formula; space group; method; lowest optical phonon at the zone centre (negative if imaginary) [cm⁻¹]
GeS; R3m, #160; rev-vdW-DF2; 113.0